Calculated properties

We ran r2SCAN+rVV10 on Bi<sub>4</sub>O<sub>3</sub>(BO<sub>3</sub>)<sub>2</sub> (No. 14) and found that its cohesive energy per atom is 5.05 eV/atom.

We ran r2SCAN+rVV10 on inverse Heusler Fe<sub>2</sub>CoSi (No. 216) and found that its cohesive energy per atom is 5.25 eV/atom.